Simulation summary

r2SCAN+rVV10 shifted to the HSE06 gap predicts that the indium gallium selenide InGaSe₃ (space group No. 36) has a calculated blueshift of the absorption onset from the bandgap of 0.25 eV, a direct absorption onset at α = 10 μm⁻¹ of 2.92 eV, a direct-transition absorption coefficient α(589 nm) of 1.7 per μm and an ideal PCE at 0.5 μm absorber thickness (direct transitions only) of 19.2 %.
r2SCAN+rVV10 shifted to the HSE06 gap gives Cs2Sc2HfSe6 (space group C2/m) a calculated blueshift of the absorption onset from the bandgap of 0.79 eV, a direct absorption onset at α = 10 μm⁻¹ of 2.87 eV, a direct-transition absorption coefficient α(589 nm) of 0.00 per μm and an ideal PCE at 0.5 μm absorber thickness (direct transitions only) of 4.8 %.
r2SCAN shifted to the HSE06 gap gives the silver chromium tantalum sulfide Ag₂Cr₃TaS₈ (space group No. 53) a calculated blueshift of the absorption onset from the bandgap of 0.14 eV, a direct absorption onset at α = 10 μm⁻¹ of 1.69 eV, a direct-transition absorption coefficient α(589 nm) of 22 per μm and an ideal PCE at 0.5 μm absorber thickness (direct transitions only) of 27.5 %.
r2SCAN shifted to the HSE06 gap gives IrF4 (space group P212121) a calculated blueshift of the absorption onset from the bandgap of 0.00 eV, a direct absorption onset at α = 10 μm⁻¹ of 2.30 eV, a direct-transition absorption coefficient α(589 nm) of 0.00 per μm and an ideal PCE at 0.5 μm absorber thickness (direct transitions only) of 17.1 %.